Simulation summary

Compound & Space group & Functional & ΔE$_{f}$ [eV per atom] \\
\hline
NbMo2Mn6Si3 & C2/m & PBEsol & -0.34 \\